1. Rh6SnTa (P4/mmm, no. 123): r²SCAN wavelength of the dip in R(λ) 630 nm, R at the reflectance dip 59 %
2. CrGeMnRu (F-43m, no. 216): r²SCAN wavelength of the dip in R(λ) 460 nm, R at the reflectance dip 44 %
3. CaFe2Si2B (P4/mmm): r²SCAN wavelength of the dip in R(λ) 470 nm, R at the reflectance dip 39 %
4. CaSe4Y3 (Cmmm, no. 65): r²SCAN wavelength of the dip in R(λ) 450 nm, R at the reflectance dip 6 %
5. As2BaCu4Sb (P4/mmm, no. 123): r²SCAN wavelength of the dip in R(λ) 470 nm, R at the reflectance dip 25 %
6. YCuGa2 (Cmmm): r²SCAN wavelength of the dip in R(λ) 500 nm, R at the reflectance dip 41 %
7. AlHfMo (Pnma, no. 62): r²SCAN wavelength of the dip in R(λ) 420 nm, R at the reflectance dip 46 %
8. MoIr5 (P-62m): r²SCAN wavelength of the dip in R(λ) 400 nm, R at the reflectance dip 63 %
9. AuCaInMg (Cmc2_1, no. 36): r²SCAN wavelength of the dip in R(λ) 620 nm, R at the reflectance dip 53 %
10. Fe2IrNb (P4/mmm, no. 123): r²SCAN wavelength of the dip in R(λ) 420 nm, R at the reflectance dip 57 %
11. Fe2TaTi (P4/mmm, no. 123): r²SCAN wavelength of the dip in R(λ) 510 nm, R at the reflectance dip 51 %
12. AuCoSe4 (P2/m, no. 10): r²SCAN wavelength of the dip in R(λ) 420 nm, R at the reflectance dip 44 %
13. CuGa3La2 (Fmmm, no. 69): r²SCAN wavelength of the dip in R(λ) 670 nm, R at the reflectance dip 43 %
14. B2Ir3Mg (P6/mmm, no. 191): r²SCAN wavelength of the dip in R(λ) 730 nm, R at the reflectance dip 37 %
15. Co2Ge2Mg (I4/mmm, no. 139): r²SCAN wavelength of the dip in R(λ) 540 nm, R at the reflectance dip 36 %
16. AlCuGaV (Pmmm, no. 47): r²SCAN wavelength of the dip in R(λ) 410 nm, R at the reflectance dip 41 %